First-principles data

[r2SCAN+U] Mn2O3 (Pbca): electron density of states mass = 1.3 m_e, effective density of conduction states at 300 K = 3.5e+19 per cm³, distance to the next conduction band of its spin = 0.09 eV, distance to the conduction bottom of the other spin = 2.16 eV, hole mass = 3.9 m_e, hole density of states mass = 2.7 m_e
[r2SCAN+rVV10] Ba1 P1 S4 Tl1 (P21/m): elastic constant (C11) = 41.1 GPa, elastic constant (C12) = 10.0 GPa, elastic constant (C13) = 13.1 GPa, elastic constant (C22) = 61.6 GPa, elastic constant (C23) = 12.9 GPa, elastic constant (C33) = 30.7 GPa
[r2SCAN meta-GGA] As1 Ca1 O3 (P-1): volume = 14 Å³ per atom
[r2SCAN meta-GGA] MgZn2-type TmTc2: mean Bader charge (Tm) = 1.47 e, mean Bader charge (Tc) = -0.74 e